First-principles data

HSE predicts that Sn on In's site near the interface of amorphous Al2O3 on bixbyite In2O3(001) (6.6 Å into the bixbyite In2O3 from interface 1) (remark: one site in one model; shallow levels aren't counted) has a stable charge across the gap of bixbyite In2O3 of 1 e.